First-principles data

bare monoclinic HfO2(001), surface Hf atom (bonded to 6 O; 0.8 Å below the adsorbate-free surface's top heavy atom) beside intact adsorbed AlMe2(OiPr), coverage 0.95 per nm² by PBEsol ΔSCF on r2SCAN+rVV10 geometries (remark: its lab check passed, but had no case like this; the surface is metastable, as it has a lower form; its calibration, in a metal, may not carry over; at best metastable, as a reacted form is lower; a bond of the surface opens; less sure for a transition metal in a compound) -> Hf 4f7/2 core ionization energy (relative to the vacuum level of the surface with no adsorbate, calibrated using one experimental peak) 21.75 eV